Q: What does r2SCAN shifted to the HSE06 gap give for Bi₆ZrO₈(PO₄)₂ (C2)?
A: The n(589 nm) at 11° from the a axis is 2.15, the refractive index nb at 589 nm is 2.20 and the refractive index at 589 nm at 54° to the c axis is 2.23.

Q: What does r2SCAN+U give for La2MnO5 (P21/c)?
A: The elastic constant C11 is 159 GPa, the elastic constant C12 is 89.4 GPa, the elastic constant C13 is 127 GPa, the elastic constant C22 is 206 GPa, the elastic constant C23 is 95.2 GPa and the elastic constant C33 is 285 GPa.